First-principles data

At the BLYP level, BaPbF₆ (barium hexafluoroplumbate(IV)) (R-3, #148) (+2.25% shear deformation between [1-100] and [0001]) shows a calculated minimum vertical band gap of 3.452 eV.

In the lab, unstrained CrSi2 (P6222) shows a smallest direct gap of 0.67 eV (optical absorption). At the DFT-r2SCAN level, hexagonal chromium disilicide (uniaxial strain ε = -3.6% along [0001]) shows a calculated minimum vertical band gap of 0.715 eV.

According to DD-r2SCANH, RbMgCuSe₂ (Cmme, #67) has a calculated minimum vertical band gap of 4.123 eV.

At the GW (G0W0@r2SCAN) level, o-phosphorus(V) oxide shows a calculated minimum vertical band gap of 9.239 eV.